Simulation summary

crystal  space group  theory  ΔEf [eV atom⁻¹]
Co3Ga2B2  Cmmm  PET-OMat-S (machine-learned potential)  -0.21